Calculations on Ni3CoFe2(010) surface (Cmmm, #65) (5.2 Å thick layer) with r2SCAN+rVV10 yield a density of states within about 0.2 eV of the Fermi energy of 0.869 states/eV per atom and a maximum spin magnetic moment on a single atom of 3.261 μ_B. With OFR2, we obtain for Al5Ni4Ru (P4/mmm, #123) a density of states within about 0.2 eV of the Fermi energy of 0.477 states/eV per atom. Calculations on SnTi3 (I4/mmm, #139) with r²SCAN yield a density of states within about 0.2 eV of the Fermi energy of 1.041 states/eV per atom and a mean carrier speed at the Fermi energy of 2.419 10⁵ m/s. With r²SCAN, we obtain for AuW(110) surface (Pm-3m, #221) (4.5 Å thick layer) a density of states within about 0.2 eV of the Fermi energy of 1.338 states/eV per atom. Calculations on InFeZr2(110) surface (P4/mmm, #123) (8.9 Å thick layer) with LDA yield a density of states within about 0.2 eV of the Fermi energy of 0.734 states/eV per atom and a maximum spin magnetic moment on a single atom of 0.001 μ_B. Calculations on Pt2La2Ca (P4/mbm, #127) with HISS+SOC yield a density of states within about 0.2 eV of the Fermi energy of 0.672 states/eV per atom. With mBEEF, we obtain for a (101)-cut slab of Cu2Pd3V (~13 Å thick ({301} of the parent tetragonal lattice), outermost Cu replaced by Au) a density of states within about 0.2 eV of the Fermi energy of 0.699 states/eV per atom. With HSE, we obtain for a (100)-cut slab of Zn2Ca2Sr (with a thickness of about 9 Å, orientation given in the ordered crystal's own axes) a density of states within about 0.2 eV of the Fermi energy of 0.779 states/eV per atom.